Calculated properties

In substituting for Ta in 1T-TaS2 (space group P-3m1) (1 in 9) was studied in r2SCAN-L, where its density of states N(E) averaged over approximately EF ± 0.4 eV equals 0.448 states/eV per atom.
orthorhombic Ta2CoIrGe2 (space group Cmm2) was studied in LDA (remark: doubtful: the average over energy may be far from the value at the Fermi level itself, and can even change the other way), where its density of states N(E) averaged over approximately EF ± 0.4 eV equals 0.511 states/eV per atom.
Within r²SCAN, a neutral Pt-on-Mg antisite (Pt_Mg) (site 1 of 2) in tetragonal Mg4Pt5Al (space group P4/mmm) (40 atoms/cell) is found to have a density of states N(E) averaged over approximately EF ± 0.4 eV of 0.282 states/eV per atom.
Within EV93, the neutral In vacancy (V_In) in tetragonal SrAu4ZnIn (space group I-4m2) (28 atoms/cell) is found to have a density of states N(E) averaged over approximately EF ± 0.4 eV of 0.310 states/eV per atom.
Within HSE06, a neutral Si-on-Hf antisite in Hf2Mo3Si (space group P63/mmc) (36-atom cell) is found to have a density of states N(E) averaged over approximately EF ± 0.4 eV of 0.530 states/eV per atom.
VNiGa (space group P-6m2) was studied in HSE12s, where its density of states N(E) averaged over approximately EF ± 0.4 eV equals 0.626 states/eV per atom.
trigonal HfPtAl (space group P31m) was studied in HSE06, where its density of states N(E) averaged over approximately EF ± 0.4 eV equals 0.309 states/eV per atom.
Within r²SCAN, C substituting for N in BaCo2N2 (space group I4/mcm) (1 in 12) is found to have a density of states N(E) averaged over approximately EF ± 0.4 eV of 0.333 states/eV per atom.
S substituting for O in Zr6NO (space group R32) (1 in 4) was studied in r2SCAN+D3(BJ)-ATM, where its density of states N(E) averaged over approximately EF ± 0.4 eV equals 0.644 states/eV per atom.
Within HSE06, Re substituting for Mo in Ta7Mo (space group P4/mmm) (1 in 4) is found to have a density of states N(E) averaged over approximately EF ± 0.4 eV of 0.959 states/eV per atom.
Within optPBE-vdW, monoclinic Nb16ZrV (space group C2/m) is found to have a density of states N(E) averaged over approximately EF ± 0.4 eV of 1.482 states/eV per atom.
Ge substituting for As (site 1 of 2) in In4NAs3 (space group Amm2) (1 in 12) was studied in r²SCAN, where its density of states N(E) averaged over approximately EF ± 0.4 eV equals 0.199 states/eV per atom.
A neutral Bi vacancy in Ti6InBi (space group Pm-3) (32-atom cell) was studied in r²SCAN, where its density of states N(E) averaged over approximately EF ± 0.4 eV equals 1.482 states/eV per atom.
Within optB88-vdW, a neutral In vacancy in Mg7In (space group Fm-3m) (64-atom cell) (remark: doubtful) is found to have a density of states N(E) averaged over approximately EF ± 0.4 eV of 0.431 states/eV per atom.
Within SG4, In substituting for Ga (8-fold site) in Y2Pt4ZnGa3 (space group C222) (1 in 9) is found to have a density of states N(E) averaged over approximately EF ± 0.4 eV of 0.457 states/eV per atom.
Within HSE12, the (11-20) surface of hexagonal SrRuGe3 (space group P63/mmc) (12.3 Å thick layer) is found to have a density of states N(E) averaged over approximately EF ± 0.4 eV of 0.294 states/eV per atom.
Within r²SCAN, tetragonal Ta5W3 (space group P4/mmm) is found to have a density of states N(E) averaged over approximately EF ± 0.4 eV of 0.880 states/eV per atom.
A sheet of Ti2ZrMoSe8 was studied in HSE06, where its density of states N(E) averaged over approximately EF ± 0.4 eV equals 0.164 states/eV per atom, its spin polarization P close to the Fermi level equals 69.77 % and its max. atomic spin moment ms equals 1.801 μ_B.
Within HSE06, Hf replacing Ti (Hf_Ti) in hexagonal Ti2Nb3Ge3 (space group P63/mcm) (1 out of 8) is found to have a density of states N(E) averaged over approximately EF ± 0.4 eV of 0.665 states/eV per atom.
Sn substituting for Ga (5-fold site) in LaIrPtGa2 (space group Cmme) (1 in 12) was studied in MS-B86bl, where its density of states N(E) averaged over approximately EF ± 0.4 eV equals 0.520 states/eV per atom.
Within r²SCAN, a neutral Ni-on-Zn antisite (Ni_Zn) in tetragonal HfNi2ZnAl4 (space group I4/mmm) (32 atoms/cell) is found to have a density of states N(E) averaged over approximately EF ± 0.4 eV of 0.420 states/eV per atom.
Within GGA-PBEsol, hexagonal Zr5AlC2 (space group P-6m2) is found to have a density of states N(E) averaged over approximately EF ± 0.4 eV of 0.589 states/eV per atom.
cubic MgY3C (space group Pm-3m) was studied in GGA-PBEsol, where its density of states N(E) averaged over approximately EF ± 0.4 eV equals 1.021 states/eV per atom.
Within GGA-PBEsol, Pb replacing Sn (Pb_Sn) in tetragonal Pd9NiSn2 (space group P4/mmm) (1 out of 4) is found to have a density of states N(E) averaged over approximately EF ± 0.4 eV of 1.031 states/eV per atom and a spin polarization P close to the Fermi level of -18.02 %.